DFT results

Within DFT-HSE06, ordered Cs0.5Na0.5AlBr4 in R-3 is found to have a theoretical band gap of 5.66 eV.
Within DFT-HSE06, C14H13IN2O5 in Cc is found to have a theoretical band gap of 4.03 eV.
Experiment gives PbI2 (hexagonal, P-3m1) a band gap of 2.32 eV (298 K). 12R-PbI2 in R-3m was studied in r²SCAN+rVV10, where its theoretical band gap equals 2.59 eV.
Within DFT-HSE06, AlBi3Sr3 in Cmce is found to have a theoretical band gap of 0.79 eV.
Within DFT-HSE06, Ag4As2Ca in R-3m is found to have a theoretical band gap of 0.00 eV.
BaMnNpO5 in C2/c was studied in DFT-HSE06, where its theoretical band gap equals 2.39 eV.
Within DFT-HSE06, C30H35N3O4 in P1 is found to have a theoretical band gap of 4.39 eV.
Cr4Si5V2 in Ibam was studied in DFT-HSE06, where its theoretical band gap equals 0.00 eV.
B2MgO16S4 in C2/c was studied in DFT-HSE06, where its theoretical band gap equals 8.51 eV.
ordered Cs0.5Rb0.5HCl2 in I422 was studied in DFT-HSE06, where its theoretical band gap equals 6.80 eV.
Within DFT-HSE06, Na5OsO4N in Cmcm is found to have a theoretical band gap of 2.49 eV.
Within DFT-r2SCAN, FeGaMnV in F-43m is found to have a theoretical band gap of 0.00 eV.
Within DFT-r2SCAN, Sc8CS3 in R-3m is found to have a theoretical band gap of 0.00 eV.
CrLaO6Pt in P-31c was studied in DFT-HSE06, where its theoretical band gap equals 1.01 eV.
Within DFT-r2SCAN, KBeCrS3 in Cmcm is found to have a theoretical band gap of 1.64 eV.
Within DFT-r2SCAN, CaGeRu in P4/nmm is found to have a theoretical band gap of 0.00 eV.
La3O3Sb in C2/m was studied in DFT-HSE06, where its theoretical band gap equals 1.30 eV.
Within DFT-HSE06, YCuSnSe3 in P21/m is found to have a theoretical band gap of 1.68 eV.
Within r²SCAN+rVV10, C12H14AgF6N6Sb in C2/c is found to have a theoretical band gap of 2.24 eV.
Within DFT-r2SCAN, HfLiS4U in Imma is found to have a theoretical band gap of 0.00 eV.
Within DFT-HSE06, AcCdOSb in P4/nmm is found to have a theoretical band gap of 1.23 eV.
Ba2Sb3 in P2_1/c was studied in DFT-HSE06, where its theoretical band gap equals 0.70 eV.
Cl4H2Ni5O16Se6 in C2/c was studied in DFT-HSE06, where its theoretical band gap equals 4.20 eV.
Within DFT-HSE06, K3Ca(CO3)(PO4) in P21/m is found to have a theoretical band gap of 6.18 eV.